Simulation summary

r2SCAN predicts that the (11-20) surface of Nb2AuC (R3m) (9.4 Å film) has a surface energy γ of 2.28 J m-2.

r2SCAN gives the (11-20) surface of KCaBr3 (R-3) (7.6 Å film) a surface energy γ of 0.22 J m-2.

r2SCAN gives tetragonal Sc5Ru4Ga(101) surface (No. 123) (film 9.4 angstroms in thickness) a surface energy γ of 2.17 J m-2.

PBEsol gives tetragonal SrZrPt2(110) surface (No. 123) (film 9.6 angstroms in thickness) a surface energy γ of 0.98 J m-2.